Computed values

Sb4Te (space group P3m1)
functional: r²SCAN+rVV10
computed bandgap energy: 0.00 eV

Sc3Mn18Sn19 (space group Cm)
functional: r²SCAN
computed bandgap energy: 0.00 eV